Computed values

Compound & System & Functional & Remark & Result \\
\hline
HfCl$_{4}$ adsorbed on the clean In$_{0.5}$Ga$_{0.5}$As(110) surface & 0.69 intact molecules per nm² & r²SCAN+rVV10 & the alloy is an ordered stand-in & shortest Cl(adsorbate)-In(surface) bond length 2.83 angstrom; shortest Hf(adsorbate)-As(surface) bond length 2.67 angstrom; shortest Cl(adsorbate)-Ga(surface) bond length 2.50 angstrom; largest change in Hf-Cl bond length on adsorption 0.201 angstrom \\
GaCl3 adsorbed on hydroxylated bixbyite In2O3(111), with 3.4 bridging OH per nm² & coverage 0.56 per nm², intact & r²SCAN+rVV10 & - & shortest Cl(adsorbate)-In(surface) bond length 2.77 angstrom; shortest Ga(adsorbate)-O(surface) bond length 1.85 angstrom; shortest H···Cl hydrogen-bond distance (surface O-H donor) 2.25 angstrom; largest change in Ga-Cl bond length on adsorption 0.156 angstrom \\